Simulation summary

Calculations on CuAu2O4 (Cmmm, orthorhombic) with r²SCAN yield a net moment of 0.0 μB per atom.
Calculations on Cu3FeRh4O9 (C2/m) with r2SCAN+U (remark: the magnetic order is undecided) yield a net moment of 0.3 μB per atom.
With r²SCAN, we obtain for bertrandite Be4Si2O7(OH)2 a net moment of 0.0 μB per atom.
With r²SCAN, we obtain for MgPtMoO6 (P6_322, hexagonal) a net moment of 0.0 μB per atom.
Calculations on VRu3Rh2Ir2 (Fmmm, orthorhombic) with r²SCAN yield a net moment of 0.0 μB per atom.
Calculations on La5Cu4GaAl15 (P1, triclinic) with r²SCAN yield a net moment of 0.0 μB per atom.
With r²SCAN, we obtain for Mg2AlBO4F2 (Pnma, orthorhombic) a net moment of 0.0 μB per atom.
Calculations on TiVN2 (P4/mmm, tetragonal) with r²SCAN yield a net moment of 0.0 μB per atom.
Calculations on Cd7CoCr22S40 (Cm, monoclinic) with r²SCAN yield a net moment of 0.9 μB per atom.
Calculations on ScZrMn3Co (Cmc21) with r²SCAN (remark: the magnetic order is undecided) yield a net moment of 0.4 μB per atom.
With r²SCAN, we obtain for Ba2C (C2/m, monoclinic) a net moment of 0.0 μB per atom.
With r2SCAN+rVV10, we obtain for NaBi2VO6 (Cc, monoclinic) a net moment of 0.0 μB per atom.
Calculations on Zr2PON (Pmma) with r2SCAN+rVV10 yield a net moment of 0.0 μB per atom.
With r²SCAN, we obtain for Sc3Co3RuPd2In3 (Imm2, orthorhombic) a net moment of 0.0 μB per atom.
Calculations on YMnO2(BO3) (Pmmn, orthorhombic) with r2SCAN+U yield a net moment of 0.0 μB per atom.
With optB86b-vdW, we obtain for Zn6In3GaAl2S15 (P31m) a net moment of 0.0 μB per atom.